We ran r2SCAN+rVV10 on K5Se3 [I4/m] and found that its electron density of states mass is 4.2 m_e, its effective density of conduction states at 300 K is 2.1e+20 per cm³, its distance to the next conduction band is 3.34 eV, its hole mass is 5.4 m_e, its hole density of states mass is 4.4 m_e and its effective density of valence states at 300 K is 2.3e+20 per cm³.

We ran r2SCAN+rVV10 on Re2PCl13 [P21/m] and found that its electron density of states mass is 10 m_e, its effective density of conduction states at 300 K is 8.1e+20 per cm³, its distance to the next conduction band of its spin is 0.01 eV, its hole mass is 13 m_e, its hole density of states mass is 8.5 m_e and its effective density of valence states at 300 K is 6.3e+20 per cm³.

We ran DFT (r2SCAN) on Li2TiS3 [C2/m] and found that its electron density of states mass is 1.7 m_e, its effective density of conduction states at 300 K is 5.7e+19 per cm³, its distance to the next conduction band is 0.06 eV, its hole mass is 0.63 m_e, its hole density of states mass is 1.2 m_e and its effective density of valence states at 300 K is 3.3e+19 per cm³.

When LaVN3 [P1] is calculated with DFT (r2SCAN), the electron density of states mass is 2.8 m_e, the effective density of conduction states at 300 K is 1.2e+20 per cm³, the distance to the next conduction band is 0.57 eV, the hole mass is 1.0 m_e, the hole density of states mass is 1.2 m_e and the effective density of valence states at 300 K is 3.3e+19 per cm³.